{"formula": "β-Si3N4(0001) with NH2 and NH coverages of 6.0 and 6.0 nm⁻²", "case": "band of the antisymmetric C-H stretch of CH3 bonded to N (the lower in wavenumber of 2 such; 3 modes per cell) at the reacting site after the step N-H* + Hf(NMe2)4 → N-Hf(NMe2)3* + HNMe2, in-plane cell area of 1.5 nm²", "xc": "DFT (PBEsol)", "remark": "such values missed their lab check in r2SCAN+rVV10; the product may have lower forms", "harmonic band position averaged over modes with intensities as weights [1/cm]": 2865}
{"formula": "a-Al2O3 with OH coverage of 7.2 nm⁻²", "case": "surface Al atom (bonded to 5 O, and to O of the adsorbate; 1.9 Å below the adsorbate-free surface's top heavy atom) beside intact adsorbed MeSO3H, coverage = 0.90/nm2", "xc": "HSE06 ΔSCF on r2SCAN+rVV10 geometries", "remark": "its lab check passed, but had no case like this; one small patch, and a learned potential made the glass; the surface is metastable, as it has a lower form; at best metastable, as a reacted form is lower", "EB(Al 2p3/2) − EB(substrate Al 2p3/2) [eV]": 0.93}
{"formula": "gaseous Sn(OH)4", "case": "name: tetrahydroxotin", "xc": "PBE0-D3(BJ)//ωB97X-D3(BJ)", "remark": "not checked against measurements", "ionisation energy (vertical) [eV]": 11.15, "adiabatic IP [eV]": 10.41, "vertical EA [eV]": 0.34, "EA_adiab [eV]": 1.06, "vertical detachment energy (VDE) of the anion [eV]": 2.69}
{"formula": "free-standing (-111) slab of monoclinic (P21/c) HfO2 with 6 cation layers", "case": "In-doped at the slab center, 2 In on Hf sites and 1 oxygen vacancy per 44 Å², unpassivated", "xc": "PBEsol on r2SCAN+rVV10 geometries", "remark": "not checked against measurements", "solution energy (taking up bixbyite In2O3 and giving off monoclinic HfO2) [eV per In]": 1.023, "unsigned change in vacuum-level step relative to the undoped film [eV]": 0.12}
{"formula": "H-passivated Si(110) (one H per top Si atom) in which 9.6 H/nm² have been swapped for Br", "case": "removal of one surface atom as SiBr(g), surface area of 1.25 nm² per cell", "xc": "r2SCAN+rVV10", "remark": "not checked against measurements; a rebuilt layer, which a real surface needn't reach; an upper bound", "ΔE_rem (minimum over sites found, any ligands supplied by the surface) [eV]": 5.33}
{"formula": "amorphous SiO2 with 4.1×10¹⁴ OH/cm²", "case": "tricarbonyl(trimethylenemethane)ruthenium adsorbed on a full inhibitor layer of butyl(dimethylamino)dimethylsilane (bound by SiMe2(nBu)(NMe2) + H* → SiC6H15* + C2H7N; 2.1 per nm²), less one molecule per cell,, 1.45 nm² surface unit cell, gas-phase pressure of 10 Pa", "xc": "transition-state theory on optB88-vdW//r2SCAN+rVV10", "remark": "not checked against measurements; one patch of a glass that a learned potential made; the slab has a lower form; with estimated vibrations", "log10 θeq of the intact molecule at 250 °C, neglecting reactions": -6.0}
{"formula": "oxygen vacancy with 2 incorporated hydrogen atoms near the interface of amorphous Al2O3 on amorphous InGaZn4O7", "case": "at a depth of 0.4 Å in amorphous Al2O3 from interface 2", "xc": "TASK", "remark": "one site in one model; a metastable level in HSE06; includes a wider rearrangement of the stack; the same calculation in HSE06 missed its lab check", "Fermi level above the amorphous InGaZn4O7 VBM at which charge states +1 and 0 have equal formation energy [eV]": 0.82}
{"formula": "amorphous HfO2 with 6.7×10¹⁴ OH/cm²", "case": "HfCl4 adsorbed on a full inhibitor layer of butylphosphonic acid (bound by BuPO3H2 + OH* → PC4H10O3* + H2O; 3.3 per nm²), less one molecule per cell,, A = 1.19 nm² per cell", "xc": "transition-state theory on HSE06-D3(BJ)//r2SCAN+rVV10", "remark": "not checked against measurements; one patch of a glass that a learned potential made; with estimated vibrations", "Arrhenius activation energy Ea,des for desorption of the intact molecule, T = 250 °C [eV]": 1.95, "log10 of the molecular desorption rate constant in s⁻¹ at 150 °C": -5.0, "log10 of the molecular desorption rate constant in s⁻¹ at 250 °C": -0.6, "log10 of the molecular desorption rate constant in s⁻¹ at 350 °C": 2.4}